Computed values

mBEEF run on La2In2Ge2O (I4/mmm) finished: density of states within about 0.2 eV of the Fermi level = 0.506 states/eV per atom
r²SCAN run on Ti2NbVO8F2 (Cm), on the lattice of Zr2NbVO8F2 (remark: doubtful) finished: hole mass (harmonic mean over directions) = 4.049 m_e
DD-RSH-CAM run on SeO2 (P42/mbc) finished: computed band gap = 6.38 eV
LDA run on TlAuSe (Cmcm) (remark: doubtful: the gap is so narrow that the bands may be inverted) finished: hole mass (harmonic mean over directions) = 0.552 m_e
LAK run on Fe7Si2O12 (C2/c) finished: net magnetic moment = 1.43 μB/atom
HSE03 run on Hf3Sn (P63/mmc) finished: computed band gap = 0.00 eV
PBEsol run on Ga5Al3As8 (Amm2) finished: computed band gap = 0.92 eV
HSE06 run on Ca3SiO (Imma), -1% uniaxial deformation along [100] finished: longest distance from Si to its first shell of neighbours = 3.597 Å, mean transverse strain = 0.174 %
LAK run on MnGaGe (P4/nmm), non-spin-polarized finished: density of states within about 0.4 eV of the Fermi level = 0.630 states/eV per atom
rev-vdW-DF2 run on Al3B3N4As2 (Amm2) finished: volume = 13.6 Å³/atom
r²SCAN run on Pb3STeSe (C2/m) finished: volume = 30.2 Å³/atom
r²SCAN run on TaSiC2 (P3m1) finished: formation energy = -0.05 eV/atom
PET-OMat-S (machine-learned potential) run on BaSrBi4O12 (C2/m), -1.6% biaxial strain in the (001) plane finished: energy relative to the unstrained cell = 2.647 meV/atom, mean in-plane stress, positive in tension = -1.502 GPa
r²SCAN run on MnRh2WO8 (P2/m) finished: density of states within about 0.4 eV of the Fermi level = 0.364 states/eV per atom, spin polarisation near the Fermi level = 40.38 %, largest spin moment on one atom = 3.153 μB
PBEsol+D3 run on Rb3SbO4 (Imm2) finished: hole mass (harmonic mean over directions) = 3.479 m_e
r²SCAN run on Mn9Cd3CN2 (P-3m1) finished: net magnetic moment = 2.12 μB/atom
LDA+SOC run on rutile VO2 (P42/mnm), +1.5% [001]/[100] shear strain finished: density of states within about 0.2 eV of the Fermi level = 0.667 states/eV per atom, largest spin moment on one atom = 0.890 μB, largest orbital moment on one atom, in size = 0.019 μB
r²SCAN run on Pd6CoIn2 (C2/m), at the lattice parameters of Pd6AuIn2 finished: computed band gap = 0.00 eV
MACE-MPA-0 (machine-learned potential) run on BeMnTe2 (I-42d) (remark: not the ground state) finished: lowest optical phonon at the zone centre (negative if imaginary) = 61.31 cm⁻¹
r²SCAN run on SnSi4O9 (C2), pressurized to 6 GPa (remark: doubtful) finished: hole mass (harmonic mean over directions) = 2.546 m_e
HSE06 run on Ni4AgSn2Sb (I4/mmm) finished: volume = 17.0 Å³/atom
HSEsol run on La2NiSnO6 (P4/mmm) finished: net magnetic moment = 0.20 μB/atom
PBEsol run on Pt5Co2Sn (I4/mmm) finished: formation energy = -0.19 eV/atom
PBEsol run on K2PdS2 (Pbam) (remark: without LO-TO splitting) finished: highest zone-center phonon frequency = 326 cm-1